r²SCAN+rVV10 predicts that Ba2CuAgAs2 [P-6m2] has a Ba 5p electron count per atom (filled states) of 6.0, a Ba 5p-band center vs. VBM (occupied states) of -13.91 eV, a Cu 3d electron count per atom (filled states) of 9.8, a Cu 3d-band center vs. VBM (occupied states) of -3.04 eV, an Ag 4d electron count per atom (filled states) of 9.8 and an Ag 4d-band center vs. VBM (occupied states) of -5.37 eV.